First-principles data

Formula & Case & Theory & Remark & Interaction energy at a separation of 1.8 Å [eV] \\
\hline
isolated system of one neutral titanium atom and one neutral manganese atom & lowest electronic state found, relative to the separate atoms & scalar-relativistic LDA & not checked against measurements & -4.327 \\